r2SCAN+rVV10 predicts that gray As (under uniaxial strain of +2.4% in the [1-100] direction) has an energy relative to the unstrained cell of 3.057 meV/atom and a uniaxial stress, positive in tension of 1.785 GPa.
rigid-ion Morse (force field) predicts that TiZrBa2O6 (Fm-3m, no. 225) ((001)-plane biaxial strain: +1%) has an energy relative to the unstrained cell of 2.235 meV/atom and a mean in-plane stress, positive in tension of 2.562 GPa.
DFT (PBE) gives GaCuI4 (I-4, no. 82) ((001)-plane biaxial strain: +0.75%) an energy relative to the unstrained cell of 0.335 meV/atom and a mean in-plane stress, positive in tension of 0.043 GPa.
DFT (PBE) predicts that Sn2SeTe (R-3m) (+4.5% uniaxial strain along [1-100], other dimensions held) has an energy relative to the unstrained cell of 13.47 meV/atom and a uniaxial stress, positive in tension of 3.024 GPa.
PET-OMat-S (machine-learned potential) gives chalcopyrite InCuS2 (I-42d, no. 122) ((100)-plane biaxial strain: -3%, cell clamped out of plane) an energy relative to the unstrained cell of 18.36 meV/atom and a mean in-plane stress, positive in tension of -4.835 GPa.
DFT (PBE) predicts that SnTi2Sr3O9 (P4/mmm, no. 123) (uniaxially strained by +2.4% along [100], zero transverse strain) has an energy relative to the unstrained cell of 5.898 meV/atom and a uniaxial stress, positive in tension of 6.247 GPa.
PET-OMAD-S (machine-learned potential) predicts that Zr2Cu (C2/m, no. 12) ((010)-plane biaxial strain: -3.6%) has an energy relative to the unstrained cell of 20.82 meV/atom and a mean in-plane stress, positive in tension of -4.625 GPa.
SevenNet-l3i5 (machine-learned potential) predicts that monoclinic HfO2 (P21/c, no. 14) (uniaxially strained by +3% along [100], zero transverse strain) has an energy relative to the unstrained cell of 10.73 meV/atom and a uniaxial stress, positive in tension of 9.782 GPa.